Simulation summary

Task: estimate the HSE06 result for Rh_i in 4H-silicon carbide (4H polytype, charge 0, spin 1/2, about C1 symmetry, nucleus: C with 4 Si at 1.86 to 1.89 Å, 2.74 Å from the atom with the most spin).
Answer: ¹³C Fermi contact term a 16.5 MHz, ¹³C anisotropic hyperfine parameter b (A∥ = a + 2b) 2.57 MHz, Voronoi spin population of the atom 0.023 electrons, s-orbital spin population in the atom's PAW sphere 0.003 electrons and p contribution to the site's PAW-sphere spin magnetisation 0.012 electrons

Task: estimate the PBEsol on HSE06 geometries result for Si on C's site next to a vacancy of C in C (space group Fd-3m) (charge 0, spin 1, about D3d symmetry, nucleus: C with 4 C at 1.53 to 1.55 Å, 2.46 Å from the atom with the most spin, mean of 12 alike).
Answer: ¹³C Fermi contact term a 3.17 MHz, ¹³C anisotropic hyperfine parameter b (A∥ = a + 2b) 1.30 MHz and Voronoi spin population of the atom 0.018 electrons